HSE06 on r2SCAN geometries gives a Ga atom (bonded to 4 O; 2.81 Å from the defect) at an O vacancy (charge 0; the missing O was bonded to 1 In and 2 Ga; nearest metals In at 1.5 Å, Ga at 1.7 Å, Ga at 2.8 Å, Zn at 3.2 Å and Zn at 3.3 Å) in amorphous 2:1:1 indium-gallium-zinc oxide (remark: such values missed their lab check; a learned potential made the glass; the sign means little, as η is near 1) a nuclear quadrupole coupling constant C_Q of ⁷¹Ga of -14.3 MHz.
r2SCAN gives a Ga atom (bonded to 4 O; 2.97 Å from the defect) at interstitial H (charge -1; as H on metal; nearest metals Ga at 1.6 Å, Ga at 2.8 Å, Ga at 2.9 Å, Ga at 3.0 Å and Ga at 3.2 Å) in Ga₂O₃ in the amorphous state (remark: such values missed their lab check; a learned potential made the glass; usually not the lowest form at this charge) a nuclear quadrupole coupling constant C_Q of ⁷¹Ga of 22.7 MHz and a quadrupole asymmetry parameter η of 0.88.
HSE06 on r2SCAN geometries predicts that a Ga atom (bonded to 5 O at 1.83 to 2.06 Å) in amorphous InGaZnO₄ quenched at 3 K/ps (defect-free, melt-quenched sample 4) (remark: such values missed their lab check; a learned potential made the glass) has a nuclear quadrupole coupling constant C_Q of ⁷¹Ga of 21.8 MHz.
LAK on r2SCAN geometries gives a Ga atom (bonded to 4 O; 3.26 Å from the defect) at an O vacancy holding two H (charge 0; as two H on metals; the missing O was bonded to 1 Ga and 2 Zn; nearest metals Zn at 1.8 Å, Zn at 1.9 Å, Ga at 2.4 Å, Zn at 3.3 Å and Ga at 3.3 Å) in amorphous 1:1:4 indium-gallium-zinc oxide (remark: such values missed their lab check; a learned potential made the glass) a nuclear quadrupole coupling constant C_Q of ⁷¹Ga of -8.5 MHz.
r2SCAN with semicore states gives a Ga atom (bonded to 4 O at 1.82 to 1.89 Å) (the lower in coupling of 2 such) in amorphous In-Ga-O with In:Ga = 1:1 (defect-free, melt-quenched sample 1) (remark: such values missed their lab check; a learned potential made the glass) a nuclear quadrupole coupling constant C_Q of ⁷¹Ga of -14.6 MHz.
r2SCAN gives a Ga atom (bonded to 4 O; 3.85 Å from the defect) at an O vacancy (charge +2; the missing O was bonded to 1 Ga and 3 Zn; nearest metals Zn at 2.2 Å, Ga at 2.5 Å, Zn at 2.6 Å, Zn at 2.7 Å and Zn at 3.4 Å) in amorphous 1:3:6 indium-gallium-zinc oxide (remark: such values missed their lab check; a learned potential made the glass) a nuclear quadrupole coupling constant C_Q of ⁷¹Ga of 11.3 MHz and a quadrupole asymmetry parameter η of 0.14.
LAK on r2SCAN geometries predicts that a Ga atom (bonded to 5 O; to 4 O without the defect; 3.99 Å from the defect) at an O vacancy holding one H (charge +1; as H on metal; the missing O was bonded to 3 Ga; nearest metals Ga at 1.7 Å, Ga at 1.8 Å, Ga at 2.2 Å, Ga at 3.5 Å and Ga at 3.5 Å) in amorphous Ga-Zn oxide (Ga:Zn = 5:1) (remark: such values missed their lab check; a learned potential made the glass; the sign means little, as η is near 1) has a nuclear quadrupole coupling constant C_Q of ⁷¹Ga of -15.1 MHz.
LAK on r2SCAN geometries predicts that a Ga atom (bonded to 4 O; 3.70 Å from the defect) at interstitial H (charge -1; as H on metal; nearest metals Zn at 1.7 Å, In at 1.8 Å, In at 2.4 Å, In at 3.1 Å and Zn at 3.6 Å) in amorphous In-Ga-Zn oxide (In:Ga:Zn = 2:1:2) (remark: such values missed their lab check; a learned potential made the glass; usually not the lowest form at this charge) has a nuclear quadrupole coupling constant C_Q of ⁷¹Ga of -13.0 MHz.